- Ti at the (11-23)[1-100] symmetric tilt grain boundary in hcp Ru, one solute atom per 0.83 nm²: r2SCAN (remark: only its sign was checked against measurements; the host has moments that may be an artifact) Rice-Wang embrittlement energy per solute atom, signed negative for embrittlers and positive for cohesion enhancers, solute at its lowest-energy site on either fracture surface 0.08 eV, W_sep(segregated) − W_sep(clean), solute at the lowest-energy site on either fracture surface 0.02 J/m²
- CHCHC adsorbate on Pt(111): rev-vdW-DF2 smallest bond length between C of the adsorbate and Pt of the surface 1.96 angstrom, intramolecular C–C bond length of the adsorbed species 1.43 angstrom, longest intra-adsorbate C-H bond length 1.10 angstrom
- (2×1)-reconstructed Si(100) carrying one H on every dimer atom, etch step (*Si)2(*SiH)Si(OH) + HF(g) → (*Si)2SiF(OH) + *SiH2 (HF breaking the Si-Si dimer bond), lateral cell area of 1.18 nm²: ωB97M-V//r2SCAN+rVV10 with a CCSD(T) cluster correction (remark: r2SCAN+rVV10 missed its lab check on barriers) intrinsic activation energy (relative to the adsorbed reactant) 1.89 eV, transition-state energy relative to the separated reactants 1.40 eV, Eb,rev 2.97 eV
- SiH2Cl2(ads) → SiH2Cl(ads) + Cl(ads) on the Ir(111) surface: r2SCAN+rVV10//rev-vdW-DF2 (remark: the same calculation in rev-vdW-DF2 missed its lab check; it probably has a faster way to split; only an estimate, as no saddle converged; a reactant or product has no intact minimum) transition-state energy relative to the gas-phase reactant -0.48 eV
- gaseous VOF2⁻, anion of: difluorooxovanadium: ωB97M-V//ωB97X-D3(BJ) ground state multiplicity M 3
- the gas-phase reaction YBr3 → YBr2 + Br: PBE0-D3(BJ) Y-Br internuclear distance to the outgoing ligand in the undissociated reactant 2.580 angstrom, total Wiberg-Mayer bond order to the leaving ligand 0.99, k_rel (relaxed force constant) of the bond undergoing dissociation 168 N/m, q_Bader(LG), reactant (LG = leaving group) -0.69 e, unrelaxed electronic dissociation energy 462 kJ/mol
- the gas-phase ion-pair formation e⁻ + Si(iBu)F3 → Si(iBu)F2⁺ + F⁻ + e⁻: r2SCAN-D4//ωB97X-D3(BJ) (remark: not checked against measurements) thermochemical onset at 0 K 10.70 eV
- cubic molybdenum [Im-3m, No. 229], free-standing [110] nanowire (d = 1.71 nm), 65-atom repeat unit: r2SCAN bond deficit of the ideal cut normalised to the bulk bond count (r_cut = 3.28 Å) 17 %, share of atoms with fewer nearest neighbours than in the bulk (ideal cut) 52 %